First-principles data

HSE06 ΔSCF on r2SCAN+rVV10 geometries gives a Cl atom (bonded to C of the surface) of reacted SiCl4 (split into Cl3Si (on O) and CH3Cl (with CH3 from the slab, with no bond to the surface)) on (101)-oriented α-cristobalite SiO2 with 4.9 × 10¹⁴ surface OCH3 groups/cm² (areal coverage of 0.61 per square nanometer) (remark: not checked against measurements; other products may be lower) a Cl 2p3/2 core-electron binding energy shift (ΔCEBE) relative to Cl bound to Si in an isolated SiCl4 molecule of -2.18 eV.

PBEsol ΔSCF on r2SCAN+rVV10 geometries gives a Cl atom (bonded to In) of intact adsorbed InCl3 on hydroxylated monoclinic HfO2(-111), with 2.3 terminal OH and 2.3 bridging OH per nm² (coverage 0.76 per nm²) (remark: not checked against measurements) a Cl 2p3/2 core-electron binding energy shift (ΔCEBE) relative to Cl bound to In in an isolated InCl3 molecule of -2.52 eV.